vacuum-separated ZrO<sub>2</sub> (010) slab containing 6 cation planes and constructed from the non-centrosymmetric orthorhombic structure (space group Pca2_1), polar axis c, in-plane lattice relaxed, with areas as cut, bare
functional: HSE06 on r2SCAN+rVV10 geometries
remark: this method missed its lab check; the k-mesh can miss a band edge
ionisation energy (from the bulk band edge, mean of both faces): 8.53 eV

slab model of the antipolar orthorhombic Pbca Hf<sub>0.5</sub>Zr<sub>0.5</sub>O<sub>2</sub> (010) surface (free-standing, 6 cation layers), indexed on a 10.0 × 5.2 × 5.1 Å cell, Hf and Zr in alternate planes, with 5 H2O taken up on each face per 51 Å² cell
functional: r2SCAN+rVV10
remark: the same calculation in HSE06 missed its lab check; some molecules are loosely bound and turn easily; sensitive to the arrangement of H; the k-mesh can miss a band edge
ionisation energy (from the bulk band edge, face with the higher vacuum level): 6.06 eV
ionisation energy (from the bulk band edge, face with the lower vacuum level): 5.86 eV